Computed values

formula; case; method; remark; result
clean Au(111); ordered monolayer of the alkyne C14H26 (R-C≡CH → RCC* + ½ H2, R = dodecyl), grafting density 5.49 molecules/nm², 2 per simulation cell; r2SCAN+rVV10 on rev-vdW-DF2 geometries; "not checked against measurements; without the herringbone reconstruction"; "reaction energy per molecule (from the uncoated surface and the gas, negative if favourable) -0.85 eV; work function of the uncoated surface 5.28 eV"
bare Ge(100) in the p(2×2) buckled-dimer reconstruction; "C atom (in CH3; bonded to 3 H, and to Ge of the surface; one of 2 alike) of the adsorbed product of the step InMe2* → InMe* + Me* (earlier: InMe3 dissociates at its bond to Me), adsorbed at a surface density of 0.78 × 10¹⁴ per cm²"; PBEsol ΔSCF on r2SCAN+rVV10 geometries; "not checked against measurements; the product may have lower forms"; core-level C 1s binding-energy shift (relative to C bonded to 3 H and In in gaseous InMe3) -0.84 eV